DFT-PBEsol predicts that triclinic LiCuGeSe₃ (P1, triclinic) has a cell volume per atom of 21.9 Å^3/atom.
HSE06+D3(BJ) predicts that monoclinic Zr₃Se₄Te₂ (C2/m, monoclinic) has a computed smallest direct gap of 0.721 eV.